hybrid DFT (HSE06) predicts that Mg2GeSiN4 (space group Pmn21) has a calculated E_g (direct) of 4.00 eV and a bandgap calculated with spin–orbit coupling (SOC) of 4.00 eV.
PET-MAD, on structures that it relaxed and DFT didn't predicts that the (0001) surface of In2Ta2NbSe6 (space group R32) (remark: on (0001), next to In) has a co-adsorption energy of neighbouring H2 fragments from a machine-learning interatomic potential at its own optimised geometries of 0.80 eV.
r²SCAN+rVV10 predicts that the (001) surface of Au2(SeO3)2(SeO4) (space group Cmc21) (remark: may be polar) has an E_surf of 0.41 J/m^2.
DFT (r2SCAN) gives HfMnSi2 (space group Pbam) a magnetic moment of 0.00 μB per atom.
a hydrogen-like model (on r²SCAN's band mass) predicts that an interstitial Li atom in Y4C7 (space group P21/c) (remark: a hydrogen-like estimate) has an E_C − E_D of 0.00 eV and an ionisation energy of the defect's deepest level with respect to the closer band edge of 0.00 eV.
B3LYP gives Pb7MgZr8O24 (space group P1) a calculated band gap of 4.67 eV.
DFT (r2SCAN) gives LiZr2N3 (space group Cmcm) a bulk modulus B of 124 GPa.
hybrid DFT (HSE06) predicts that Ti4As2O11 (space group C2/c) has a calculated E_g (direct) of 3.50 eV.
DFT-PBEsol predicts that Y2Si3O3N4 melilite has a magnetic moment of 0.00 μB per atom.
DFT (r2SCAN) predicts that the (001) surface of orthorhombic NiGe (space group Pnma) (no spin) has a WF of 4.55 eV.
DFT (r2SCAN) gives the (101) surface of ScAsTe (space group Pnma) an ionization potential of 4.41 eV.
hybrid DFT (HSE06) predicts that ordered Cs0.75Rb0.25O2 (space group I-42m) has a calculated E_g (direct) of 2.57 eV.
DFT (r2SCAN) predicts that the (111) surface of L12 TaIr3 (space group Pm-3m) has a ΔE_ads(H2O) at the r²SCAN level of -0.96 eV, a ΔE_ads(NH3) at the r²SCAN level of -1.35 eV and an adsorption energy of H2O relative to that of NH3 at the r²SCAN level of 0.387 eV.
DFT (r2SCAN) gives the (001) surface of ordered Mg2Hf0.125Ti0.875O4 (space group C2) (remark: may be polar) an E_surf of 2.05 J/m^2.
DFT (r2SCAN) gives MgGa2GeN4 (space group I-42m) a calculated density of 5.27 g/cm³, an energy relative to competing phases of 24 meV per atom and a cohesive energy (E_coh) of 4.47 eV per atom.
DFT (r2SCAN) predicts that LiHf2Al3 (space group R-3m) has a calculated density of 7.22 g/cm³, an energy relative to competing phases of 52 meV per atom, a cohesive energy (E_coh) of 4.54 eV per atom and an electronic density of states at the Fermi level N(E_F) of 0.34 per eV per atom.
hybrid DFT (HSE06) predicts that Mg2As2O7·2H2O (space group P21/c) has a calculated band gap of 5.81 eV.
r²SCAN+rVV10 gives the (201) surface of Y2Cu2Ag (space group P4/mbm) a WF of 3.48 eV.
r²SCAN+rVV10 predicts that half-Heusler TiPtSn has a magnetic moment of 0.00 μB per atom.
r²SCAN+rVV10 gives Ga8Te12Se3 (space group C2/c) a G-modulus of 20 GPa and a tensile modulus of 48 GPa.
DFT (r2SCAN) predicts that the (014) surface of ThTaC2 (space group Pnma) has an E_surf of 2.24 J/m^2.
DFT (r2SCAN) gives Ba2Ag2Sn (space group C2/c) a calculated density of 6.54 g/cm³, an energy relative to competing phases of 25 meV per atom, a cohesive energy (E_coh) of 3.10 eV per atom and an electronic density of states at the Fermi level N(E_F) of 0.10 per eV per atom.
DFT (r2SCAN) gives PaSc3 (space group P-6m2) a cell volume per atom of 24.4 Å³/atom.
hybrid DFT (HSE06) gives Sr2TaN3 (space group C2/c) a calculated band gap of 3.51 eV.
DFT (r2SCAN) predicts that the (001) surface of Hf3SiO8 (space group I-42m) has an E_surf of 1.43 J/m^2.
DFT (r2SCAN) gives the (110) surface of Cu2CdGeTe2S2 (space group Pmn21) an E_surf of 0.23 J/m^2.
As measured, Mg2V2O7 (triclinic, P-1) has a density of 3.1 g/cm³ (observed density). r²SCAN+rVV10 predicts that Mg2V2O7 (space group C2/c) has a calculated density of 3.05 g/cm³, an energy relative to competing phases of 22 meV per atom and a cohesive energy (E_coh) of 5.83 eV per atom.
hybrid DFT (HSE06) gives Sr3Ta2O8 (space group I41/a) a calculated band gap of 5.76 eV.
r²SCAN+rVV10 predicts that Cs2GeTe3 (space group C2/m) has a bulk modulus B of 11 GPa.
r²SCAN+rVV10 predicts that CaNd2Te4 (space group I-42d) has a G-modulus of 27 GPa and a tensile modulus of 70 GPa.
hybrid DFT (HSE06) predicts that Bi3ScO6 (space group R-3) has a calculated band gap of 2.99 eV.
DFT (r2SCAN) predicts that the (001) surface of CeTmRu (space group Pnma) has an E_surf of 1.11 J/m^2.